First-principles data

Crystal; System; Functional; Remark; ε∞,aa; High-frequency dielectric constant along b; High-frequency dielectric constant along c
rutile-phase TiO2 containing 1 B in place of Ti and 1 F in place of O per 16 formula units; lowest in energy of the arrangements tried, relaxed to σij = 0, P1 space group, indexed on the ideal rutile cell with a ≤ b; DFT (LDA); "the same calculation in PBEsol on the r2SCAN+rVV10 structure missed its lab check; the rutile cell can't hold a distortion that may lower it"; 6.77; 6.80; 8.00
perovskite-type NaTaO3; film orientation: (110), biaxial strain: 0%, SG: P-1, axes: pseudocubic, a ≤ b; PBEsol on r2SCAN+rVV10 geometries; this method missed its lab check; 5.26; 5.28; 5.27
perovskite BaTiO3 with 1 La for Ba and 1 Na for Ba in 8 formula units; lowest arrangement found, stress-free, space group Cm, pseudocubic axes a ≤ b ≤ c; PBEsol on r2SCAN+rVV10 geometries; this method missed its lab check; 6.19; 6.05; 6.05
anatase-type TiO2 containing 1 interstitial H and 1 Ti-site Dy for every 16 formula units; most stable configuration found, fully relaxed cell, P1 symmetry, ideal anatase axes with a ≤ b; DFT (LDA); the same calculation in PBEsol on the r2SCAN+rVV10 structure missed its lab check; 6.43; 6.61; 5.98